DFT results

amorphous HfO2 with 6.7 OH per nm², carrying the product of O-H* + Ru(PhEt)(Et-chd) → O-Ru(PhEt)(Et-chd·H)*, reaction Ru(PhEt)(Et-chd·H)* + H2 → Ru(Et-chd·H)(H2)* + PhEt (with further changes of bonds), 1.19 nm² cell by ωB97M-V//r2SCAN+rVV10 (remark: not checked against measurements; one patch of a glass that a learned potential made; other bonds change too; the precursor's own reaction is doubtful) → adsorbed-product state energy with respect to the isolated reactants 0.02 eV, ΔE, separated reactants → separated products 0.22 eV, energy required to desorb the gaseous product 0.20 eV